Simulation summary

compound  system  functional  remark  lowest eigenvalue of ε(0)  middle eigenvalue of ε_static  largest eigenvalue of the static dielectric tensor
TiO2 with a rutile-type crystal structure  (110) film strained 25% of the way to the lattice of RhO2, space group Ima2, the ideal rutile cell's axes a ≤ b, single domain at 0 K and fixed strain  GGA-PBEsol  the same calculation in r2SCAN+rVV10 missed its lab check; its symmetry isn't settled; undoped rutile TiO2 comes out much too soft  263  393  5210